Ti2Mo (space group I4/mmm, #139)
functional: r²SCAN
absorptive part of the interband relative permittivity at 3 eV: 19
absorptive part of the interband relative permittivity at 5 eV: 11

KCrVCl6 (space group P-31c, #163)
functional: r2SCAN+U+rVV10
E_f: -1.68 eV per atom

Mn2AuGe2 (space group Pmma)
functional: r²SCAN
calculated band gap with SOC: 0.00 eV

LaFeGe3 (space group Cmmm, #65)
functional: r²SCAN
worst-axis resistivity scaling figure of merit ρ0 × λ: 117 ×10⁻¹⁶ Ω m²